TlLuTe2 [R-3m, no. 166] was studied in DD-r²SCANH with spin-orbit coupling, where its E_g^dir − E_g (DD-r2SCANH) equals 0.98 eV.